compound; space group; system; functional; remark; substitutional energy [eV]
alpha-Pt₂Si; -; substitutional Pb impurity at the Si site (Pb_Si), 1 out of 8; hybrid DFT (HSE06); doubtful: it includes the strain energy of another functional's geometry; 3.06
cesium manganese hydride Cs₃MnH₅; I4/mcm; substitutional Ba impurity at the Cs site (Ba_Cs) (8-fold site), 1 out of 12; PET-OMat-S+D3(BJ) (machine-learned potential); -; -0.67
Sb₈Se₃; C2/m; substitutional S impurity at the Se site (S_Se) (3-fold site), 1 out of 9; r2SCAN+D3(BJ); -; 0.01
ScGa2AlN4; Cmmm; Fe substituting for Ga, 1 in 8; AM05; doubtful: it includes the strain energy of another functional's geometry; 1.13
Nb-Fe-Ir-Ni compound NbFeIrNi; Pmmm; substitutional Pt impurity at the Ni site (Pt_Ni), 1 out of 8; DFT (PBEsol); -; -0.40
barium copper arsenide BaCuAs; P2₁3; substitutional K impurity at the Ba site (K_Ba), 1 out of 16; MACE-MPA-0 (machine-learned potential); -; 0.85
niobium sulfide Nb₃S₄; P6₃/m; substitutional Li impurity at the Nb site (Li_Nb), 1 out of 12; DFT-LDA; doubtful: it includes the strain energy of another functional's geometry; 0.61
KNaLaNbO₅; P4/nmm; substitutional Sn impurity at the Nb site (Sn_Nb), 1 out of 4; r2SCAN+D3(BJ)-ATM; -; 7.17
copper zinc gallium telluride CuZn₂GaTe₄; I4̄2m; substitutional Bi impurity at the Te site (Bi_Te), 1 out of 16; PBEsol+D3(BJ); doubtful: it includes the strain energy of another functional's geometry; 1.46
kesterite Cu₂ZnSnSe₄; -; substitutional S impurity at the Se site (S_Se), 1 out of 20; r2SCAN+D3(BJ); -; -0.32
rhombohedral BiAlO₃; -; substitutional Cr impurity at the Al site (Cr_Al), 1 out of 8; DFT (r2SCAN); -; 2.23
Cd5HgSeTe5; P3m1; Sb substituting for Hg, 1 in 4; r2SCAN+D4; doubtful: it includes the strain energy of another functional's geometry; 1.70
thortveitite-type In₂Si₂O₇; -; substitutional Zn impurity at the In site (Zn_In), 1 out of 6; hybrid DFT (HSE06); -; 3.26
W-Pt-Cu compound WPt₆Cu; P4/mmm; substitutional Pd impurity at the Pt site (Pd_Pt) (next to 4 Cu and 8 Pt), 1 out of 24; DFT (PBEsol); -; 0.01
copper zinc tin sulfide Cu₂ZnSnS₄; P4̄2c; substitutional Ge impurity at the Sn site (Ge_Sn), 1 out of 4; DFT (PBEsol); -; 0.07
Al4NP3; Amm2; Zn substituting for Al (next to 4 P), 1 in 24; PET-MAD-S 1.6 (machine-learned potential); -; 1.32
Cu11Sb3; Pm; Co substituting for Cu (site 6 of 6), 1 in 22; PET-OMat-S (machine-learned potential); -; 0.46
strontium platinum silver antimonide Sr₂Pt₃AgSb₄; C222; substitutional Ba impurity at the Sr site (Ba_Sr), 1 out of 6; DFT (r2SCAN); -; -0.23
Ca-Rh-Pt compound Ca₂Rh₃Pt; R3̄m; substitutional Mg impurity at the Ca site (Mg_Ca), 1 out of 8; optB88-vdW; doubtful: it includes the strain energy of another functional's geometry; 0.95
nickel boride Ni₂B; I4/mcm; substitutional Cd impurity at the Ni site (Cd_Ni), 1 out of 16; PET-OMat-S (machine-learned potential); -; 2.31
L12 PtNi3; Pm-3m; Fe substituting for Ni, 1 in 24; DFT (r2SCAN); -; -0.55
lanthanum yttrium phosphide LaYP₂; P4/mmm; substitutional Gd impurity at the Y site (Gd_Y), 1 out of 8; DFT (PBEsol); -; 0.03
vanadium selenide VSe; Cmcm; substitutional Na impurity at the vanadium site (Na_V), 1 out of 16; DFT (PBEsol); -; -0.51
L12 AuCu₃; Pm3̄m; substitutional Be impurity at the Au site (Be_Au), 1 out of 8; DFT (PBEsol); -; 0.49
alpha-GeSe; Pnma; substitutional S impurity at the Se site (S_Se), 1 out of 16; rVV10; -; -0.31
TiAl3-type Pd₃In; -; substitutional Ni impurity at the In site (Ni_In), 1 out of 8; MACE-MPA-0 (machine-learned potential); -; 2.05
MgSiO3 post-perovskite; Cmcm; Hf substituting for Mg, 1 in 12; hybrid DFT (HSE06); doubtful: two programs disagree under PBEsol; 4.03
Ti₄VC₂N₃; R3m; substitutional Pb impurity at the Ti site (Pb_Ti) (site 1 of 4), 1 out of 16; DFT (r2SCAN); -; 9.57
Bi₂SbSe₃; P3̄m1; substitutional As impurity at the Bi site (As_Bi) (site 2 of 2), 1 out of 12; r2SCAN+D3(BJ)-ATM; -; 0.91
Pt₅SSe₄Te₅; P3m1; substitutional Br impurity at the Se site (Br_Se) (site 4 of 4), 1 out of 12; optB88-vdW; doubtful: it includes the strain energy of another functional's geometry; -0.06
SnGe₁₂Si₃; Pm; substitutional B impurity at the Ge site (B_Ge) (site 9 of 12), 1 out of 24; r2SCAN+rVV10; doubtful: it includes the strain energy of another functional's geometry; 0.91
tin germanide SnGe₂; Cm; substitutional As impurity at the Ge site (As_Ge) (site 6 of 8), 1 out of 24; DFT (PBEsol); -; 0.40